Calculated properties

amorphous In2O3, O atom (neighbours In at 2.11 Å (which has 6 O), In at 2.13 Å (6 O), In at 2.20 Å (5 O), In at 2.35 Å (6 O); 2.3 Å from the defect) at an O vacancy (charge +2; the missing O was bonded to 4 In; nearest metals In at 2.1 Å, In at 2.3 Å, In at 2.6 Å, In at 2.7 Å and In at 3.3 Å)
functional: LAK with a full core hole on r2SCAN geometries
remark: such values missed their lab check; a learned potential made the glass
ΔE_onset (O K-edge XAS, relative to the same atom without the defect): -0.08 eV
centre-of-gravity shift of the O K-edge absorption spectrum with respect to the same atom in the defect-free cell: 0.18 eV